Formula & Space group & System & Functional & Remark & Result \\
\hline
PbCsBr2I & Amm2 & ε = +3% along [100], all other strain components zero & PET-OMAD-S+D3(BJ) (machine-learned potential) & - & strain energy 4.656 meV per atom; σ_uniaxial (tensile > 0) 1.161 GPa \\
Pb2SnNb3O9 & P-3m1 & +1% uniaxial strain along [11-20] & PET-OMAD-S (machine-learned potential) & - & strain energy 0.412 meV per atom; σ_uniaxial (tensile > 0) 1.029 GPa \\
ZrNbBa2O6 & P4/mmm & -4.5% equibiaxial strain in (100) & GGA-PBE & doubtful: it includes the strain energy of another functional's geometry & strain energy 108.2 meV per atom \\
orthorhombic perovskite ScLaO3 & - & ε = +4.5% along [100], all other strain components zero & MACE-MPA-0 (machine-learned potential) & - & strain energy 19.82 meV per atom; σ_uniaxial (tensile > 0) 10.22 GPa \\
MoWO6 & Amm2 & under biaxial strain of +2% in the (001) plane, other dimensions fixed & CHGNet 0.3.0 (machine-learned potential) & - & strain energy 11.70 meV per atom; average in-plane normal stress (+ tensile, − compressive) 6.417 GPa \\
SnGeTe2 & R-3m & +1.2% equibiaxial strain in (0001) & MACE-MPA-0 (machine-learned potential) & - & strain energy 1.469 meV per atom; average in-plane normal stress (+ tensile, − compressive) 0.652 GPa \\
1T-SnSSe & - & under biaxial strain of +2.4% in the (0001) plane, other dimensions fixed & SevenNet-0+D3(BJ) (machine-learned potential) & - & strain energy 10.41 meV per atom; average in-plane normal stress (+ tensile, − compressive) 2.815 GPa \\
HfPt2SSe5 & - & sheet, +2% uniaxial strain along a shortest lattice vector & MACE-MPA-0 (machine-learned potential) & - & strain energy 3.110 meV per atom; 2D uniaxial stress σ (positive in tension) 1.308 N/m \\
NaBiS2 & R-3m & +0.8% biaxial strain in the (0001) plane & PET-MAD-S 1.6 (machine-learned potential) & - & strain energy 0.894 meV per atom; average in-plane normal stress (+ tensile, − compressive) 0.737 GPa \\
MoSSe & P3m1 & +1% biaxial strain in the (0001) plane & PBE+D3(BJ) & - & strain energy 2.604 meV per atom; average in-plane normal stress (+ tensile, − compressive) 2.420 GPa \\
AlAsO4 & I-4 & +0.8% equibiaxial strain in (001) & GGA-PBEsol & - & strain energy 0.048 meV per atom; average in-plane normal stress (+ tensile, − compressive) 0.260 GPa \\
HgCd4Se5 & I-4m2 & under biaxial strain of +3% in the (100) plane, other dimensions fixed & Stillinger-Weber (force field) & - & strain energy 18.86 meV per atom; average in-plane normal stress (+ tensile, − compressive) 3.444 GPa \\